Calculated properties

Crystal & Functional & Energy from the start [eV] \\
\hline
Si: silicon with 1 C, 2 O and 1 H added, and 1 Si removed, structure 50e433 & PBEsol & -0.45 \\